First-principles data

Within PET-OMat-S (machine-learned potential), a neutral Mo antisite on the Zr site (MoZr) (site 2 of 2) in rhombohedral ZrMoN$_{2}$ (space group R$\bar{3}$, #148) (48-atom supercell, elemental reference states) is found to have a ΔE$_{f}$ of 1.64 eV. Within LDA, hexagonal NbPtGe (11$\bar{2}$0) (space group P$\bar{6}$m2, #187) (film thickness 12.9 Å) (remark: doubtful: it includes the strain energy of another functional's geometry) is found to have a surface energy of 1.88 J m⁻². Te substituting for S (next to 3 Hf) in HfTaS2Se2 (space group P3m1) (1 in 8) was studied in rVV10, where its energy of substitution equals 1.72 eV. Within PBEsol, a F-for-O substitution (FO) (14-fold site) in tetragonal Ba$_{3}$GaO$_{5}$ (space group I4/mcm, #140) (1-in-20 replacement) is found to have an energy of substitution of -3.75 eV. Within HSE06, As substituting for N in Nb2CN (space group Cmc21) (1 in 8) is found to have a density of electronic states g(E) within roughly 0.4 eV on either side of the Fermi level of 0.415 states/eV per atom. Within r2SCAN, cubic TiMnRuSn (110) (space group F$\bar{4}$3m, #216) (film thickness 8.7 Å) (remark: doubtful) is found to have a density of electronic states g(E) within roughly 0.2 eV on either side of the Fermi level of 0.610 states/eV per atom, a spin polarization near E$_{F}$ of -10.79 % and a largest atomic spin magnetic moment of 3.775 μ_B. rhombohedral FeCu$_{2}$Al$_{4}$ (10$\bar{1}$1) (space group R$\bar{3}$m, #166) (film thickness 10.5 Å) was studied in r2SCAN, where its surface energy equals 1.63 J m⁻². Within MACE-MPA-0 (machine-learned potential), tetragonal Y$_{5}$NiSe$_{4}$ (space group I4/m, #87) is found to have a G$_{Hill}$ of 37.78 GPa, a Hill-averaged Young's modulus of 94.76 GPa, a C$_{11}$ of 123.0 GPa, a C$_{12}$ of 36.72 GPa, a C$_{13}$ of 25.61 GPa and a C$_{33}$ of 157.9 GPa. monoclinic CaIrO$_{4}$ (010) (space group P2$_{1}$/c, #14) (film thickness 5.1 Å) was studied in r²SCAN+D3(BJ)-ATM, where its conduction band minimum below the vacuum level equals 5.28 eV. tetragonal RhNi$_{4}$ (100) (space group I4/m, #87) (film thickness 8.4 Å) was studied in PBEsol, where its electron work function equals 4.87 eV. Within HSE06, trigonal Ti$_{2}$CoNi$_{2}$Si$_{4}$ (11$\bar{2}$0) (space group P3m1, #156) (film thickness 5.8 Å) (remark: doubtful: it includes the strain energy of another functional's geometry) is found to have a surface energy of 2.19 J m⁻². monoclinic HfTiSe$_{4}$ (space group C2/m, #12) was studied in optPBE-vdW, where its mean atomic volume equals 24.7 Å3/atom.